| Formula | Symmetry | System | Theory | Remark | Result |
|---|---|---|---|---|---|
| the product complex of the gas-phase reaction CoCp(CO)2 + SiF(OSiH3)3 → CoF(CO)2 + Si(OSiH3)3(cyclo[CHCHCHCHCH]) | - | singlet; second reactant: a molecular model of a fluoride; surface modeled: silica | ωB97X-D3(BJ) | - | length of the Co–C bond that is cleaved in the reaction 2.11 Å; Co–C Mayer BO (bond cleaved in the reaction) 1.11; length of the Si–F bond that is cleaved in the reaction 2.54 Å; Si–F Mayer BO (bond cleaved in the reaction) 0.08; cobalt–fluorine distance for the bond that the reaction forms 1.87 Å; Mayer bond order of the Co–F bond formed in the reaction 0.49 |
| SrTiO3(001) (tetragonal, TiO2-terminated), starting from the bare surface, with 5.0 O per square nanometre exchanged for 2 F apiece | - | removal of one surface atom as TiF4(g), periodic surface cell, 1.21 nm² in area | HSE06//r2SCAN+rVV10 | not checked against measurements; a rebuilt layer, which a real surface needn't reach; an upper bound; the slab may be too thin | ΔE_removal at the most favorable site found, with any ligands drawn from the surface 5.13 eV |
| niobium disilicide | P6222, hexagonal | C diffusing interstitially, highest TS for 2D diffusion in the (001) plane, C coordination: 2 Si + 1 Nb | r2SCAN | - | Bader charge on C -2.25 e; QTAIM atomic basin volume of C 12.0 Å^3 |
| MgZn3Se4 | P-43m | interstitial P, an ordered alloy, with the pure elements as reservoirs | HSE06 | a lower state may be missing; not checked against measurements | midgap formation energy 3.00 eV; equilibrium charge state for a mid-gap Fermi level 1 e; formation energy in the +1 charge state with the Fermi level at the valence band maximum 1.68 eV; formation energy in the 0 charge state with the Fermi level at the valence band maximum 3.29 eV; formation energy in the -1 charge state with the Fermi level at the valence band maximum 4.95 eV |
| reaction MoCp(CO)2(NO)(g) + 11/16 CH3CH2OH(g) → Mo(s) + 7/8 CpH(g) + 1/8 CH2CHCCH(g) + 11/16 CH3CHO(g) + 3/2 CO2(g) + 5/8 HCN(g) + 3/16 N2(g) | - | - | optB88-vdW//rev-vdW-DF2 | this method missed its lab check, putting depositions too far uphill | reaction energy (electronic) 0.27 eV; Gibbs free energy of reaction at 200 °C and 1 bar partial pressure of each gas -1.43 eV; Gibbs free energy of reaction at 300 °C and 1 bar partial pressure of each gas -1.75 eV; Gibbs free energy of reaction at 400 °C and 1 bar partial pressure of each gas -2.07 eV |
| amorphous ternary oxide containing indium and zinc in a mole ratio of 1 to 3 | - | O atom (neighbours Zn at 1.91 Å (which has 4 O), Zn at 1.93 Å (4 O), In at 2.08 Å (4 O); 2.58 Å from the defect) at an O vacancy holding two H (charge 0; as two H on metals; the missing O was bonded to 3 In and 1 Zn; nearest metals In at 1.7 Å, Zn at 2.3 Å, In at 2.4 Å, In at 2.7 Å and In at 3.6 Å) | r2SCAN ΔSCF | not checked against measurements; a learned potential made the glass | O 1s binding energy relative to the average for oxygen in the defect-free film -0.99 eV |
| β-trisilicon tetranitride | - | Al-Al pair (AlSi–AlSi), charge -1, spin 1/2, about Cs symmetry, nucleus: Si with 4 N at 1.72 to 1.73 Å, 1.73 Å from the atom with the most spin | PBEsol on HSE06 geometries | - | site spin magnetisation (Voronoi-cell integration) 0.007 electrons |
| reaction Cu(iPr-amd)* → Cu(CH3CH(CH2)NC(CH3)NCH(CH3)CH3)* + H* on Al-terminated θ-CuAl2(001) precovered with 0.5 iPr-amd per nm² | - | 1.83 nm² cell, iPr-amd: N,N'-diisopropylacetamidinate | r2SCAN+rVV10//rev-vdW-DF2 | the same calculation in rev-vdW-DF2 missed its lab check on clean surfaces' barriers; the surface itself rearranges | Ea from the adsorbed reactant 1.48 eV; energy of the activated complex relative to the reactant in the gas phase -3.12 eV; ΔEa,app (covered − clean), with gas-phase reference states 0.09 eV |
| a-InGaZnO (In:Ga:Zn = 2:1:2) | - | O atom (neighbours Ga at 1.89 Å (which has 5 O), Zn at 1.90 Å (4 O), Zn at 1.91 Å (5 O); 3.95 Å from the defect) at an O vacancy (charge 0; the missing O was bonded to 1 In and 3 Zn; nearest metals Zn at 1.5 Å, In at 1.9 Å, Zn at 2.3 Å, Zn at 2.5 Å and Zn at 3.7 Å) | r2SCAN | such values missed their lab check; a learned potential made the glass | C_Q(¹⁷O) 3.92 MHz; EFG asymmetry parameter η 0.35 |
| thermal ALD of TiN on N/Ti-terminated TiN(100) from Ti(C6H6)2, then (CH3)2NNH2 | - | doses: 10 Pa for 2 s then 100 Pa for 10 s, with 5 s purges | a mean-field microkinetic model on r2SCAN+rVV10//rev-vdW-DF2 (worse than guessing on published processes) | this model missed its lab check; the model lacks some of a nitride's states, so a lack of growth may be false; growth from the precursor alone may be false; the model has no sink for the precursor's carbon, so any that stays limits growth; no growth of TiN; that may be false, as this functional puts deposition too far uphill; the lack of growth may be false, as a ligand can't leave in the model | net N deposition per ALD cycle at 200 °C 0.00 atoms/nm²; net Ti deposition per ALD cycle at 200 °C 0.00 atoms/nm² |
| a-InGaZnO (In:Ga:Zn = 2:3:1) | - | In atom (bonded to 5 O; 3.95 Å from the defect) at interstitial H (charge +1; as a hydroxyl; nearest metals Ga at 2.4 Å, Ga at 2.6 Å, In at 2.7 Å, Ga at 2.8 Å and Ga at 3.0 Å) | HSE06 on r2SCAN geometries | such values missed their lab check, which had only other elements; a learned potential made the glass | ¹¹⁵In quadrupolar coupling constant C_Q 174 MHz |
| carbon | Fd-3m, cubic | N-vacancy pair (NC–VC), spin-polarized, total moment 1 μB at charge state 0 and 2 μB at charge state -1 | r2SCAN | may be a broken-symmetry spin state; this method missed its lab check | ε(-/0) − Ev 2.13 eV; Ec − ε(-/0) 2.23 eV |
| noncentrosymmetric orthorhombic Pca2₁ polymorph of Hf0.5Zr0.5O2 | - | (101) film, +2% biaxial strain, Hf16Zr16O64 SQS cell, homogeneous polarization switching with polar and spacer layers interchanged | HSE06 on r2SCAN+rVV10 geometries | another path to the same state is lower | computed band gap Eg (at the transition state) 6.21 eV |
| a-InGaZnO (In:Ga:Zn = 2:1:1) | - | In atom (with a share of the trapped electrons; neighbours O at 2.11, 2.13, 2.26, 2.42 and 2.47 Å; nearest metal In at 2.79 Å; 2.28 Å from the defect) at an O vacancy holding one H (charge -1; as H on metal; the missing O was bonded to 3 In and 1 Zn; nearest metals In at 1.8 Å, In at 2.1 Å, Zn at 2.2 Å, In at 2.3 Å and Ga at 3.2 Å) | r2SCAN | not checked against measurements; a learned potential made the glass; it may ionize in a larger cell; metals trap two of the electrons, and in HSE06 such forms are almost never as stable as charge +1; without the cell's charged background, about 0.2 eV higher per unit of positive charge; with the core hole its sign may differ | initial-state ΔBE(In 1s) vs. the In mean in the defect-free film 0.00 eV; ΔEB(In 1s, initial state) with respect to the same site in the defect-free cell 0.37 eV |
| V_O + H near the interface of a-La2O3 on a-SiO2 | - | 1.8 Å from interface 1 on the amorphous La2O3 side | HSE06 | one site in one model; not checked against measurements | binding energy of H relative to a free H atom (positive if bound), charge state 0 before and after binding 3.52 eV |
| α-PbO2-type TiO2 with 1 Pb for Ti and 2 Ta for Ti in 16 formula units | - | lowest arrangement found, stress-free, space group P1 | HSE06 on r2SCAN+rVV10 geometries | not checked against measurements; the α-PbO2-type cell is partly reconstructed; the α-PbO2-type cell's phonons weren't tested | computed band gap Eg 2.39 eV |
| B1 zirconium(III) nitride | - | Pd-on-Zr substitution (PdZr) | r2SCAN | not checked against measurements | relaxation volume 2.6 Å^3; biaxial strain coefficient of the defect formation energy ((001) plane, tensile positive), lowest value over all orientations -89 meV/%; upper bound over defect orientations of the formation energy change per unit tensile biaxial strain in the (001) plane -56 meV/%; rate of change of the formation energy with uniaxial-stress tensile strain along [100], lowest value over orientations -37 meV/%; rate of change of the formation energy with uniaxial-stress tensile strain along [100], highest value over orientations -9 meV/% |
| reaction Hf(NH)Br3* + H* → Hf(NH)Br2* + HBr* on the Hf/N-terminated HfN(100) surface | - | - | rev-vdW-DF2 | this method missed its lab check; close to its periodic image, so may depend on the cell's size; freeing the products takes more than this barrier; the path's real top is probably higher; probably too high; only an estimate, as no saddle converged; a reactant or product has no intact minimum | barrier height from the separately adsorbed reactants 2.88 eV |
| Cu3Al | Pmmn, orthorhombic | isolated [010] nanowire with a diameter of 0.77 nm, made, a shorter than b, 20 atoms per repeat, as Al5Cu15, 300 K, current along the wire | r2SCAN | not checked against measurements | G_ball 5.92 G₀; area-specific ballistic conductance G_bal/A 0.980 ×10¹⁵ S/m²; bulk-normalized ballistic conductance per area 1.04; electrical conductivity normalized to the bulk value for the same constant relaxation time 0.745 |
| aqueous complex formation ([Zr(OH)2(H2O)6]^2+ + C3H4O4 = [Zr(C3H3O4)(OH)(H2O)4]^2+ + 3 H2O) | - | ligand, in any protonation state: malonate | r2SCAN-D4/SMD//B3LYP-D4 with no outer waters | not checked against measurements, and ωB97M-V/SMD's mean absolute error on binding constants is 9.3 log units | decimal logarithm of the equilibrium constant K at 25 °C 4.6 |
| amorphous Ga-Zn oxide (Ga:Zn = 5:1) | - | O atom (bonded to 3 Ga at 1.81 to 2.09 Å), defect-free, quenched sample 6 | r2SCAN with semicore states | such values missed their lab check; a learned potential made the glass | C_Q(¹⁷O) 4.02 MHz |
| clean GaAs(110), strained by −3.0% in its plane | - | neutral In atom on Ga's site, 1.27 nm² cell | rev-vdW-DF2//r2SCAN+rVV10 | r2SCAN+rVV10 missed its lab check | surface segregation energy from the 6th atomic layer, negative if favorable -0.27 eV; E_seg (layer 6 → layer 2), negative if favorable -0.18 eV; segregation energy, 6th atomic layer → 3rd atomic layer (negative = favourable) 0.00 eV; segregation energy from the sixth to the fourth atomic layer, negative if favourable -0.02 eV |
| luzonite Ga3AlAs4 | - | Ni-on-Al substitution (NiAl), alloy with ordered site occupancies, growth conditions best suited to forming the defect, μ_Ni − μ_Ni(elemental) = -0.36 eV, μ_Al − μ_Al(elemental) = -1.02 eV | r2SCAN with HSE06 band edges | not converged with the cell's size; not checked against measurements | formation energy in the +1 charge state with the Fermi level at the valence band maximum 1.66 eV |
| a-InGaZnO (In:Ga:Zn = 1:3:6) | - | O atom (bonded to 1 Ga and 2 Zn; to 1 Ga and 3 Zn without the defect; 3.41 Å from the defect) at interstitial H (charge +1; as a hydroxyl; nearest metals Zn at 2.4 Å, Zn at 2.4 Å, Zn at 2.6 Å, Ga at 2.8 Å and Zn at 2.8 Å) | HSE06 on r2SCAN geometries | such values missed their lab check; a learned potential made the glass; includes a lasting rearrangement of the glass; the sign means little, as η is near 1 | C_Q(¹⁷O) 4.93 MHz |
| amorphous ternary oxide containing indium and gallium in a mole ratio of 1 to 5 | - | nearest metal to an H on metal at interstitial H (charge -1) | LAK on r2SCAN geometries | such values missed their lab check; a learned potential made the glass; some sites include a lasting rearrangement of the glass; most sites probably have a lower form | average magnitude of ⁷¹Ga C_Q in GaO_5H_1 environments (4 sites) 16.4 MHz |
| reaction Ir(Me-amd)(CO)2* → Ir(CO)2* + Me-amd* on Ir(111) precovered with 7.4 O per nm² | - | 1.61 nm² cell, Me-amd: N,N'-dimethylacetamidinate | harmonic transition-state theory on optB88-vdW//rev-vdW-DF2 | the same calculation in rev-vdW-DF2 missed its lab check on clean surfaces' barriers; DFT didn't follow the whole path; may be too fast, as any rise to the separated fragments isn't counted | log10 of the forward rate coefficient in s⁻¹ at 200 °C 4.1; log10 of the forward rate coefficient in s⁻¹ at 300 °C 5.8; log10 of the forward rate coefficient in s⁻¹ at 400 °C 7.1; log10 of the reactive sticking coefficient at 300 °C, neglecting site blocking by the layer 0.0 |
| gas-phase protolytic ligand exchange between InF3 and HN(CH3)2 forming In(N(CH3)2)F2 and HF | - | - | ωB97M-V//ωB97X-D3(BJ) | - | enthalpy change from reactants to products at 298 K 28.6 kJ/mol; reaction Gibbs energy ΔrG at 100 °C and 1 bar 34.6 kJ/mol; reaction Gibbs energy ΔrG at 200 °C and 1 bar 36.7 kJ/mol; reaction Gibbs energy ΔrG at 300 °C and 1 bar 38.9 kJ/mol; reaction Gibbs energy ΔrG at 400 °C and 1 bar 40.9 kJ/mol |
| m-zirconium(IV) oxide | - | Sc-Ta pair (ScZr–TaZr), charge 0, atom: O with 1 Ta at 2.04 Å, 2 Zr at 2.16 to 2.27 Å and 1 Sc at 2.39 Å, 2.0 Å from the defect | r2SCAN ΔSCF | such values missed their lab check | O 1s XPS chemical shift vs. the equivalent site in the defect-free crystal 0.05 eV; ΔEB(O 1s) relative to the perfect-crystal O site average 0.27 eV; O 1s initial-state CLS vs. the equivalent site in defect-free bulk 0.09 eV; ΔEB(O 1s) due to final-state effects (vs. the same site in the pristine host) -0.04 eV |
| V_O + H near the interface of a-ZrO2 on a-Al2O3 | - | 5.2 Å from interface 1 on the amorphous Al2O3 side | r2SCAN | one site in one model; a nearby site is lower; a lower state of another sort isn't counted; a lower structure may be missing; the passivant doesn't stay bonded at the defect; includes a wider rearrangement of the stack; its depth differs with its charge; not checked against measurements | energy released on binding a free H atom, with the Fermi level at the valence-band maximum of amorphous ZrO2 5.91 eV |
| β-gallium sesquioxide | - | Mg-Ga pair (Mg_Ga–Ga_i), charge +1, spin 1/2, on the Ga site with 6 O at a mean 2.00 Å, about C1 symmetry, nucleus: Mg with 6 O at 2.01 to 2.17 Å, part of the defect, 3.22 Å from the atom with the most spin | DD-PBE0 on HSE06 geometries | this charge is never the stable one | site spin magnetisation (Voronoi-cell integration) 0.000 electrons |
| HCHO(ads) → HCO(ads) + H(ads) on Si-terminated Mo5Si3(110) | - | - | harmonic transition-state theory on RPBE//rev-vdW-DF2 | - | log10 of the forward rate coefficient in s⁻¹ at 200 °C 6.8; log10 of the forward rate coefficient in s⁻¹ at 300 °C 8.0; log10 of the forward rate coefficient in s⁻¹ at 400 °C 8.8; log10 of the reverse rate constant in s⁻¹ at 300 °C, per site at unit coverages 8.5; base-10 logarithm of the reactive sticking coefficient at 300 °C -1.3 |
| scandium trialuminide | Pm-3m, cubic | L12 phase, uniaxially strained perpendicular to the (111) planes, in-plane lattice constrained | r2SCAN | - | deformation energy ΔE at 18% strain in tension 212.7 meV per atom; deformation energy ΔE at 21% strain in tension 264.2 meV per atom; deformation energy ΔE at 24% strain in tension 314.9 meV per atom |